| formula | method | remark | result |
|---|---|---|---|
| non-crystalline Mo-B-W (40 at.% B and 19 at.% W, balance Mo) | r²SCAN | a learned potential made the glass; this method failed its lab check | combined electronic and vibrational thermal conductivity at 600 K 10.4 W/m-K |
| amorphous Ni44Au31B18P7 | r²SCAN | a learned potential made the glass; this method failed its lab check | combined electronic and vibrational thermal conductivity at 600 K 11.3 W/m-K |
| non-crystalline Zr-B-Si-P (20 at.% B, 15 at.% Si and 14 at.% P, balance Zr) | r²SCAN | a learned potential made the glass; this method failed its lab check | combined electronic and vibrational thermal conductivity at 600 K 7.11 W/m-K |
| amorphous Ta61Zr26N13 | r²SCAN | a learned potential made the glass; some cells are partly ordered; this method failed its lab check | combined electronic and vibrational thermal conductivity at 600 K 9.08 W/m-K |
| amorphous Nb70Ge30 | r²SCAN | a learned potential made the glass; this method failed its lab check | combined electronic and vibrational thermal conductivity at 600 K 9.36 W/m-K |
| amorphous Mg70Cu28.5Au1.5 | r²SCAN | a learned potential made the glass; this method failed its lab check | combined electronic and vibrational thermal conductivity at 100 K 3.89 W/m-K; combined electronic and vibrational thermal conductivity at 150 K 5.86 W/m-K; combined electronic and vibrational thermal conductivity at 200 K 7.78 W/m-K; combined electronic and vibrational thermal conductivity at 250 K 9.67 W/m-K; combined electronic and vibrational thermal conductivity at 400 K 15.4 W/m-K; combined electronic and vibrational thermal conductivity at 500 K 19.7 W/m-K |
| amorphous Mo61Ti26Al13 | r²SCAN | a learned potential made the glass; some cells are partly ordered; this method failed its lab check | combined electronic and vibrational thermal conductivity at 100 K 2.34 W/m-K; combined electronic and vibrational thermal conductivity at 150 K 3.34 W/m-K; combined electronic and vibrational thermal conductivity at 200 K 4.27 W/m-K; combined electronic and vibrational thermal conductivity at 250 K 5.18 W/m-K; combined electronic and vibrational thermal conductivity at 400 K 7.87 W/m-K; combined electronic and vibrational thermal conductivity at 500 K 9.69 W/m-K |
| a-Cr$_2$AlC | r²SCAN | a learned potential made the glass; this method failed its lab check | combined electronic and vibrational thermal conductivity at 600 K 7.95 W/m-K |
| non-crystalline W-N (21 at.% N, balance W) | r²SCAN | a learned potential made the glass; some cells are partly ordered; this method failed its lab check | combined electronic and vibrational thermal conductivity at 600 K 9.26 W/m-K |
| a-Mo-Si (26 at.% Si, balance Mo) | r²SCAN | a learned potential made the glass; this method failed its lab check | combined electronic and vibrational thermal conductivity at 600 K 10.7 W/m-K |
| a-W-B-Nb (31 at.% B and 12 at.% Nb, balance W) | r²SCAN | a learned potential made the glass; this method failed its lab check | combined electronic and vibrational thermal conductivity at 600 K 9.49 W/m-K |
| non-crystalline Mo-N-Ti (33 at.% N and 20 at.% Ti, balance Mo) | r²SCAN | a learned potential made the glass; this method failed its lab check | combined electronic and vibrational thermal conductivity at 600 K 8.55 W/m-K |
| a-Zr-B (38 at.% B, balance Zr) | r²SCAN | a learned potential made the glass; this method failed its lab check | combined electronic and vibrational thermal conductivity at 100 K 1.61 W/m-K; combined electronic and vibrational thermal conductivity at 150 K 2.27 W/m-K; combined electronic and vibrational thermal conductivity at 200 K 2.90 W/m-K; combined electronic and vibrational thermal conductivity at 250 K 3.52 W/m-K; combined electronic and vibrational thermal conductivity at 400 K 5.39 W/m-K; combined electronic and vibrational thermal conductivity at 500 K 6.64 W/m-K |
| a-Cu$_3$Y | r²SCAN | a learned potential made the glass; this method failed its lab check | combined electronic and vibrational thermal conductivity at 100 K 2.64 W/m-K; combined electronic and vibrational thermal conductivity at 150 K 3.75 W/m-K; combined electronic and vibrational thermal conductivity at 200 K 4.82 W/m-K; combined electronic and vibrational thermal conductivity at 250 K 5.87 W/m-K; combined electronic and vibrational thermal conductivity at 400 K 8.99 W/m-K; combined electronic and vibrational thermal conductivity at 500 K 11.1 W/m-K |
| non-crystalline W$_3$BN | r²SCAN | a learned potential made the glass; this method failed its lab check | combined electronic and vibrational thermal conductivity at 100 K 1.63 W/m-K; combined electronic and vibrational thermal conductivity at 150 K 2.29 W/m-K; combined electronic and vibrational thermal conductivity at 200 K 2.93 W/m-K; combined electronic and vibrational thermal conductivity at 250 K 3.55 W/m-K; combined electronic and vibrational thermal conductivity at 400 K 5.40 W/m-K; combined electronic and vibrational thermal conductivity at 500 K 6.66 W/m-K |
| non-crystalline W-N-Zr (39 at.% N and 5 at.% Zr, balance W) | r²SCAN | a learned potential made the glass; this method failed its lab check | combined electronic and vibrational thermal conductivity at 600 K 6.34 W/m-K |
| a-W-B-Si (17 at.% B and 13 at.% Si, balance W) | r²SCAN | a learned potential made the glass; this method failed its lab check | combined electronic and vibrational thermal conductivity at 100 K 1.92 W/m-K; combined electronic and vibrational thermal conductivity at 150 K 2.71 W/m-K; combined electronic and vibrational thermal conductivity at 200 K 3.46 W/m-K; combined electronic and vibrational thermal conductivity at 250 K 4.19 W/m-K; combined electronic and vibrational thermal conductivity at 400 K 6.36 W/m-K; combined electronic and vibrational thermal conductivity at 500 K 7.84 W/m-K |
| a-W$_3$Ir$_2$ | r²SCAN | a learned potential made the glass; this method failed its lab check | combined electronic and vibrational thermal conductivity at 100 K 2.05 W/m-K; combined electronic and vibrational thermal conductivity at 150 K 2.90 W/m-K; combined electronic and vibrational thermal conductivity at 200 K 3.72 W/m-K; combined electronic and vibrational thermal conductivity at 250 K 4.54 W/m-K; combined electronic and vibrational thermal conductivity at 400 K 7.02 W/m-K; combined electronic and vibrational thermal conductivity at 500 K 8.71 W/m-K |
| amorphous Zr62Ni21Cu17 | r²SCAN | a learned potential made the glass; this method failed its lab check | combined electronic and vibrational thermal conductivity at 100 K 2.03 W/m-K; combined electronic and vibrational thermal conductivity at 150 K 2.84 W/m-K; combined electronic and vibrational thermal conductivity at 200 K 3.62 W/m-K; combined electronic and vibrational thermal conductivity at 250 K 4.39 W/m-K; combined electronic and vibrational thermal conductivity at 400 K 6.70 W/m-K; combined electronic and vibrational thermal conductivity at 500 K 8.26 W/m-K |
| a-Zr-Cu-Al-Ni (35 at.% Cu, 15 at.% Al and 10 at.% Ni, balance Zr) | r²SCAN | a learned potential made the glass; this method failed its lab check | combined electronic and vibrational thermal conductivity at 100 K 1.78 W/m-K; combined electronic and vibrational thermal conductivity at 150 K 2.51 W/m-K; combined electronic and vibrational thermal conductivity at 200 K 3.21 W/m-K; combined electronic and vibrational thermal conductivity at 250 K 3.90 W/m-K; combined electronic and vibrational thermal conductivity at 400 K 6.00 W/m-K; combined electronic and vibrational thermal conductivity at 500 K 7.41 W/m-K |
| a-W-B-Ta (26 at.% B and 24 at.% Ta, balance W) | r²SCAN | a learned potential made the glass; this method failed its lab check | combined electronic and vibrational thermal conductivity at 100 K 1.84 W/m-K; combined electronic and vibrational thermal conductivity at 150 K 2.61 W/m-K; combined electronic and vibrational thermal conductivity at 200 K 3.36 W/m-K; combined electronic and vibrational thermal conductivity at 250 K 4.09 W/m-K; combined electronic and vibrational thermal conductivity at 400 K 6.26 W/m-K; combined electronic and vibrational thermal conductivity at 500 K 7.72 W/m-K |
| a-Ni-Ir-P-Ta (18 at.% Ir, 18 at.% P and 9 at.% Ta, balance Ni) | r²SCAN | a learned potential made the glass; this method failed its lab check | combined electronic and vibrational thermal conductivity at 100 K 1.91 W/m-K; combined electronic and vibrational thermal conductivity at 150 K 2.72 W/m-K; combined electronic and vibrational thermal conductivity at 200 K 3.49 W/m-K; combined electronic and vibrational thermal conductivity at 250 K 4.25 W/m-K; combined electronic and vibrational thermal conductivity at 400 K 6.48 W/m-K; combined electronic and vibrational thermal conductivity at 500 K 7.95 W/m-K |
| non-crystalline Ta-N (29 at.% N, balance Ta) | r²SCAN | a learned potential made the glass; some cells are partly ordered; this method failed its lab check | combined electronic and vibrational thermal conductivity at 600 K 7.71 W/m-K |
| a-Ni-Ti-B (28 at.% Ti and 22 at.% B, balance Ni) | r²SCAN | a learned potential made the glass; this method failed its lab check | combined electronic and vibrational thermal conductivity at 100 K 1.70 W/m-K; combined electronic and vibrational thermal conductivity at 150 K 2.41 W/m-K; combined electronic and vibrational thermal conductivity at 200 K 3.06 W/m-K; combined electronic and vibrational thermal conductivity at 250 K 3.68 W/m-K; combined electronic and vibrational thermal conductivity at 400 K 5.51 W/m-K; combined electronic and vibrational thermal conductivity at 500 K 6.73 W/m-K |